Calculated properties

Q: What does B3LYP-D4/C-PCM with no outer waters give for [Fe(C$_{2}$H$_{5}$N$_{4}$)(OH)(H$_{2}$O)$_{4}$]³⁺ in aqueous solution (octahedral, sextet, ligand bound by 1 ring N, protonated at ring N ×2; ligand, in any protonation state: 3-amino-1,2,4-triazole)?
A: The O–H bond length for the most positively charged H is 0.973 Å, the E$_{ZPE}$ is 533.0 kJ/mol and the coordination number of Fe is 6.

Task: estimate the B3LYP-D4/C-PCM with no outer waters result for aqueous [Cu(C6H5O2)(H2O)3]⁺ (square pyramidal, doublet, ligand bound by 1 phenolic O and 1 phenolic OH, protonated at coordinated phenolic O; ligand, in any protonation state: catecholate).
Answer: O–H bond length for the most positively charged H 0.972 Å, E$_{ZPE}$ 450.3 kJ/mol and coordination number of Cu 5

Task: estimate the B3LYP-D4/C-PCM with no outer waters result for [Bi(C$_{3}$H$_{4}$N$_{2}$)(H$_{2}$O)$_{7}$]³⁺ in aqueous solution (dodecahedral, singlet, ligand bound by 1 ring N, protonated at ring N; ligand, in any protonation state: imidazole).
Answer: O–H bond length for the most positively charged H 0.973 Å, E$_{ZPE}$ 634.1 kJ/mol and coordination number of Bi 8

Task: estimate the B3LYP-D4/C-PCM with no outer waters result for [Sr(H$_{2}$PO$_{4}$)(H$_{2}$O)$_{7}$]⁺(aq) (square antiprismatic, singlet, ligand bound by 1 phosphoryl O, protonated at phosphoryl O ×2; ligand, in any protonation state: phosphate).
Answer: O–H bond length for the most positively charged H 0.972 Å, E$_{ZPE}$ 532.3 kJ/mol and coordination number of Sr 8

Task: estimate the B3LYP-D4/C-PCM with no outer waters result for the [SiF$_{3}$(OH)$_{3}$]²⁻ dianion in the aqueous phase (singlet octahedral complex).
Answer: O–H bond length for the most positively charged H 0.966 Å, E$_{ZPE}$ 128.2 kJ/mol and coordination number of Si 6

Task: estimate the B3LYP-D4/C-PCM with no outer waters result for aqueous [Hf(C3H2O4)2(H2O)3] (distorted pentagonal bipyramidal, singlet, ligand bound by 4 carboxyl O; ligand, in any protonation state: malonate).
Answer: O–H bond length for the most positively charged H 0.972 Å, E$_{ZPE}$ 478.7 kJ/mol and coordination number of Hf 7

Q: What does B3LYP-D4/C-PCM with no outer waters give for [RuF₃(H₂O)₃]⁻(aq) (geometry: octahedral, multiplicity: 1)?
A: The O–H bond length for the most positively charged H is 0.971 Å, the E$_{ZPE}$ is 207.6 kJ/mol and the coordination number of Ru is 6.

Task: estimate the B3LYP-D4/C-PCM with no outer waters result for [Pt(C$_{3}$H$_{4}$N$_{2}$)(H$_{2}$O)$_{3}$]2+ (solvent: water) (square planar, singlet, ligand bound by 1 ring N, protonated at ring N; ligand, in any protonation state: imidazole).
Answer: O–H bond length for the most positively charged H 0.976 Å, E$_{ZPE}$ 398.6 kJ/mol and coordination number of Pt 4

Task: estimate the B3LYP-D4/C-PCM with no outer waters result for the [Ga(HO$_{2}$)$_{3}$(H$_{2}$O)$_{2}$] species in an aqueous medium (trigonal bipyramidal, singlet, ligand bound by 3 O, protonated at O ×3; ligand, in any protonation state: peroxide).
Answer: O–H bond length for the most positively charged H 0.972 Å, E$_{ZPE}$ 267.3 kJ/mol and coordination number of Ga 5

Q: What does B3LYP-D4/C-PCM with no outer waters give for [Fe(C$_{3}$H$_{4}$N$_{2}$)(H$_{2}$O)$_{5}$]³⁺ in aqueous solution (octahedral, sextet, ligand bound by 1 ring N, protonated at ring N; ligand, in any protonation state: imidazole)?
A: The O–H bond length for the most positively charged H is 0.974 Å, the E$_{ZPE}$ is 518.4 kJ/mol and the coordination number of Fe is 6.

Q: What does B3LYP-D4/C-PCM with no outer waters give for [VCl(OH)$_{3}$(H$_{2}$O)]- (solvent: water) (trigonal bipyramidal, triplet)?
A: The O–H bond length for the most positively charged H is 0.971 Å, the E$_{ZPE}$ is 168.8 kJ/mol and the coordination number of V is 5.

Task: estimate the B3LYP-D4/C-PCM with no outer waters result for [Fe(C$_{6}$H$_{5}$O$_{3}$)(H$_{2}$O)$_{4}$]2+ (solvent: water) (octahedral, sextet, ligand bound by 1 carbonyl O and 1 phenolic O; ligand, in any protonation state: maltolate).
Answer: O–H bond length for the most positively charged H 0.973 Å, E$_{ZPE}$ 526.8 kJ/mol and coordination number of Fe 6

Task: estimate the B3LYP-D4/C-PCM with no outer waters result for [Cr(H$_{2}$O)$_{6}$]³⁺ in aqueous solution (geometry: octahedral, multiplicity: 4).
Answer: O–H bond length for the most positively charged H 0.974 Å, E$_{ZPE}$ 400.4 kJ/mol and coordination number of Cr 6

Task: estimate the B3LYP-D4/C-PCM with no outer waters result for aqueous [Ir(NH3)5(H2O)]³⁺ (octahedral, singlet).
Answer: O–H bond length for the most positively charged H 0.974 Å, E$_{ZPE}$ 592.4 kJ/mol and coordination number of Ir 6

Q: What does B3LYP-D4/C-PCM with no outer waters give for [Bi(H$_{2}$PO$_{4}$)(H$_{2}$O)$_{7}$]2+ (solvent: water) (square antiprismatic, singlet, ligand bound by 1 phosphoryl O, protonated at phosphoryl O ×2; ligand, in any protonation state: phosphate)?
A: The O–H bond length for the most positively charged H is 0.973 Å, the E$_{ZPE}$ is 549.5 kJ/mol and the coordination number of Bi is 8.

Task: estimate the B3LYP-D4/C-PCM with no outer waters result for the [VOF$_{4}$(OH)]²⁻ dianion in the aqueous phase (singlet octahedral complex).
Answer: O–H bond length for the most positively charged H 0.973 Å, E$_{ZPE}$ 63.3 kJ/mol and coordination number of V 6

Q: What does B3LYP-D4/C-PCM with no outer waters give for [In(HO$_{2}$)(OH)(H$_{2}$O)$_{4}$]⁺(aq) (octahedral, singlet, ligand bound by 1 O, protonated at O; ligand, in any protonation state: peroxide)?
A: The O–H bond length for the most positively charged H is 0.973 Å, the E$_{ZPE}$ is 332.7 kJ/mol and the coordination number of In is 6.

Q: What does B3LYP-D4/C-PCM with no outer waters give for the [TaOCl$_{2}$(OH)$_{3}$]²⁻ dianion in the aqueous phase (six-coordinate, distorted octahedral, singlet spin state)?
A: The O–H bond length for the most positively charged H is 0.968 Å, the E$_{ZPE}$ is 112.0 kJ/mol and the coordination number of Ta is 6.

Task: estimate the B3LYP-D4/C-PCM with no outer waters result for the [Zr(C$_{2}$H$_{4}$NO$_{2}$)$_{2}$(OH)$_{2}$(H$_{2}$O)] species in an aqueous medium (capped octahedral, singlet, ligand bound by 2 amine N and 2 carboxyl O; ligand, in any protonation state: glycinate).
Answer: O–H bond length for the most positively charged H 0.971 Å, E$_{ZPE}$ 500.5 kJ/mol and coordination number of Zr 7

Q: What does B3LYP-D4/C-PCM with no outer waters give for [Sc(HPO$_{4}$)(H$_{2}$O)$_{5}$]⁺(aq) (pentagonal bipyramidal, singlet, ligand bound by 2 phosphoryl O, protonated at phosphoryl O; ligand, in any protonation state: phosphate)?
A: The O–H bond length for the most positively charged H is 0.971 Å, the E$_{ZPE}$ is 394.5 kJ/mol and the coordination number of Sc is 7.

Q: What does B3LYP-D4/C-PCM with no outer waters give for [Zn(NH$_{3}$)(H$_{2}$O)$_{5}$]2+ (solvent: water) (singlet octahedral complex)?
A: The O–H bond length for the most positively charged H is 0.971 Å, the E$_{ZPE}$ is 418.0 kJ/mol and the coordination number of Zn is 6.

Q: What does B3LYP-D4/C-PCM with no outer waters give for [Cu(NO$_{2}$)(H$_{2}$O)$_{5}$]⁺(aq) (octahedral, doublet, ligand bound by 1 N; ligand, in any protonation state: nitrite)?
A: The O–H bond length for the most positively charged H is 0.972 Å, the E$_{ZPE}$ is 349.9 kJ/mol and the coordination number of Cu is 6.

Task: estimate the B3LYP-D4/C-PCM with no outer waters result for aqueous [Fe(NH3)3(OH)(H2O)2]²⁺ (octahedral, sextet).
Answer: O–H bond length for the most positively charged H 0.972 Å, E$_{ZPE}$ 460.9 kJ/mol and coordination number of Fe 6

Q: What does B3LYP-D4/C-PCM with no outer waters give for the [Ni(C$_{2}$H$_{3}$O$_{2}$)$_{2}$(H$_{2}$O)$_{3}$] species in an aqueous medium (distorted octahedral, triplet, ligand bound by 3 carboxyl O; ligand, in any protonation state: acetate)?
A: The O–H bond length for the most positively charged H is 0.971 Å, the E$_{ZPE}$ is 460.4 kJ/mol and the coordination number of Ni is 6.